Simulation summary

compound & symmetry & system & theory & remark & ΔE$_{sub}$ [eV] \\
\hline
Si3Ge2Sn & P3m1 & Sb substituting for Sn, 1 in 4 & PBEsol & - & 0.42 \\
hexagonal TaWSe$_{4}$ & No. 187 & Nb incorporated on the Ta sublattice, substituted fraction x = 1/4 & RPBE & doubtful: it includes the strain energy of another functional's geometry & -0.17 \\
inverse spinel Mg$_{2}$SnO$_{4}$ & No. 74 & In incorporated on the Sn sublattice, substituted fraction x = 1/4 & PET-OMat-S (machine-learned potential) & - & 2.17 \\
trigonal LiTi$_{3}$S$_{6}$ & No. 164 & Zr incorporated on the Ti sublattice (site 1 of 2), substituted fraction x = 1/12 & optB88-vdW & doubtful: it includes the strain energy of another functional's geometry & -0.49 \\
orthorhombic Al$_{4}$P$_{3}$As & No. 38 & Pb incorporated on the Al sublattice (next to 1 As and 3 P), substituted fraction x = 1/16 & PBE & doubtful: it includes the strain energy of another functional's geometry & 2.43 \\
antiperovskite Na$_{3}$OCl & - & Se incorporated on the Cl sublattice, substituted fraction x = 1/8 & PBEsol & - & 2.48 \\
A15 Nb3Al & Pm-3n & Sn substituting for Al, 1 in 8 & PET-MAD-S 1.6 (machine-learned potential) & - & 0.04 \\
trigonal GaAlN$_{2}$ & No. 156 & C incorporated on the N sublattice (next to 1 Al and 3 Ga), substituted fraction x = 1/18 & SevenNet-0 (machine-learned potential) & - & 3.22 \\
2H-MoSe$_{2}$ & No. 194 & Cr incorporated on the Mo sublattice, substituted fraction x = 1/8 & rev-vdW-DF2 & doubtful & 0.76 \\
3C-SiC & F-43m & Ga substituting for Si, 1 in 16 & SevenNet-l3i5 (machine-learned potential) & - & 1.53 \\
trigonal HfMoCN & No. 156 & Sn incorporated on the Hf sublattice, substituted fraction x = 1/9 & PBEsol & - & 3.73 \\
trigonal Cd$_{6}$SSe$_{5}$ & No. 156 & As incorporated on the Se sublattice (site 3 of 5), substituted fraction x = 1/15 & WC & doubtful: it includes the strain energy of another functional's geometry & 1.99 \\
tetragonal Hf$_{3}$ZrO$_{8}$ & No. 111 & In incorporated on the Zr sublattice, substituted fraction x = 1/4 & r²SCAN & - & 8.25 \\
trigonal NbSiC$_{2}$ & No. 156 & N incorporated on the C sublattice (site 5 of 6), substituted fraction x = 1/18 & PBEsol & - & -1.58 \\
tetragonal ZnNi$_{2}$O$_{4}$ & No. 88 & Li incorporated on the Zn sublattice, substituted fraction x = 1/4 & PBEsol & - & -0.87 \\
monoclinic YNbO$_{4}$ & No. 13 & Ca incorporated on the Y sublattice, substituted fraction x = 1/4 & PBE & doubtful: it includes the strain energy of another functional's geometry & 3.98 \\